Formula & Case & Method & Remark & Stable charge across the gap of Si0.75Ge0.25 [e] \\
\hline
Si dangling bond (backed by three Si) with Al in place of the Si near the interface of SiO2 on Si0.75Ge0.25(001) strained to Si & within Si0.75Ge0.25, 0.8 Å from interface no. 2 & TASK & one site in one model; shallow levels aren't counted & 0.00 \\